crystal & space group & method & result & measured \\
\hline
BeB2C2 & Pbcm & r²SCAN & mass per unit volume 2.32 g/cm^3; energy of cohesion 6.40 eV atom⁻¹; total density of states (TDOS) at E_F 0.02 per eV per atom & - \\
Li2SO4·H2O & P21 & r²SCAN & mass per unit volume 2.08 g/cm^3; decomposition energy ΔE_d (compound minus competing phases) -2 meV atom⁻¹; energy of cohesion 4.24 eV atom⁻¹ & density 2.06 g/cm³ (monoclinic) \\
Ga2GeO5 & P-1 & r2SCAN, averaged at 300 K & average effective mass of holes 2.96 m_e & - \\
PbS & Cmcm & derived from a calculation of masses (PBEsol's bands fitted to HSE06's, with spin-orbit coupling) & HSE06-calculated limited DOS effective mass of electrons 0.33 m_e & - \\